Simulation summary

amorphous InGaZnO4 (cooled at 3 K/ps), interstitial H (charge 0; as H on metal; nearest metals Zn at 1.7 Å, Ga at 2.1 Å, Ga at 2.6 Å, In at 2.9 Å and In at 3.3 Å)
functional: HSE06 on r2SCAN geometries
remark: not checked against measurements; a learned potential made the glass; the structure isn't a minimum in HSE06; this form is never the stable one in HSE06
rms width of the whole ESR spectrum from In, Ga and H hyperfine coupling: 17.5 mT
rms EPR linewidth ΔB_rms (whole pattern, In, Ga and H hyperfine structure, top-contributing nucleus left out): 6.9 mT
spin PR (fraction of the ~170-atom supercell): 0.037

amorphous In-Ga oxide (In:Ga = 1:5), O atom (neighbours Ga at 1.89 Å (which has 3 O), Ga at 2.03 Å (5 O), In at 2.29 Å (6 O); 2.49 Å from the defect) at an O vacancy (charge +1; the missing O was bonded to 3 Ga; nearest metals Ga at 1.6 Å, Ga at 1.8 Å, Ga at 2.1 Å, Ga at 3.2 Å and Ga at 3.9 Å)
functional: DFT (r2SCAN)
remark: not checked against measurements; a learned potential made the glass; this form is never the stable one in HSE06
¹⁷O isotropic hfcc: -49.2 MHz
¹⁷O HFC tensor principal value of least magnitude: -34.2 MHz
oxygen-17 principal hyperfine parameter A of intermediate magnitude: -34.9 MHz
largest-magnitude principal component of the oxygen-17 hyperfine interaction: -78.7 MHz

conversion of adsorbed Al(CH3)2Cl2 and adsorbed RuCl3 into adsorbed Ru(CH3)Cl3 and adsorbed Al(CH3)Cl2 on Al-terminated RuAl(100)
functional: harmonic transition-state theory on RPBE//rev-vdW-DF2
remark: a bond is so stretched that an adsorbate may be little more than its pieces; the barrier may be far too high, as the path may not begin at the reactant's lowest pose; only an estimate, as no saddle converged
log10 of the forward rate constant in s⁻¹ at 200 °C, per site at unit coverages: 0.4
log10 of the forward rate constant in s⁻¹ at 300 °C, per site at unit coverages: 2.5
log10 of the forward rate constant in s⁻¹ at 400 °C, per site at unit coverages: 3.9

gaseous Al(NMe2)2⁺, singlet, cation of: bis(dimethylamido)aluminium
functional: ωB97X-D3(BJ)
distance from central Al to ligand N: 1.717 Å
N–Al–N angle: 180 °